First-principles data

compound; symmetry; case; theory; relative volume variation [%]
carborundum (SiC); P3m1; at 1.5 GPa; DFT (PBE); -0.689
Al4Au4BaZr; P4mm; at 6 GPa; DFT (PBE); -5.913
Al2BaHfO6; R32; at 3 GPa; DFT (PBE); -1.846
B5GaN3P3; P3m1; at 1.5 GPa; r2SCAN+D3(BJ); -1.276